{"formula": "SiGe4C7", "sg": "Cm, No. 8", "xc": "GGA-PBEsol", "remark": "doubtful: the cell and its end members may not have kept one structure", "ΔE_mix vs. Cm Si5C7 and Cm Ge5C7 [meV per atom]": 90.86}